When an O atom (bonded to 2 In and 1 Ga; 2.56 Å from the defect) at interstitial H (charge +1; as a hydroxyl; nearest metals Zn at 2.3 Å, Zn at 2.4 Å, In at 2.5 Å, Ga at 2.7 Å and Ga at 3.4 Å) in low-density a-InGaZnO4 (ρ = 5.53 g/cm³) is calculated with r2SCAN (remark: not checked against measurements; a learned potential made the glass; without the cell's charged background, about 0.2 eV higher per unit of positive charge; with the core hole its sign may differ), the initial-state O 1s core-level shift (CLS) from the mean O binding energy in the defect-free film is -0.41 eV and the defect-induced initial-state shift in the O 1s binding energy of the same atom is 0.05 eV.